Simulation summary

compound, symmetry, system, theory, result
Al5As2N2P, "R3m, rhombohedral", under uniaxial strain of -1.6% in the [0001] direction, PBE, average volume per atom 17.3 A^3/atom
CoCuGe2, Pmn21, -, PBEsol, length of lattice vector a 3.476 Å; b-axis lattice constant 5.337 Å; lattice parameter c 5.808 Å; mass per unit volume 8.252 g/cm^3; mean nearest-neighbour distance 2.344 Å; distance from germanium to the closest atom in its first coordination shell 2.325 Å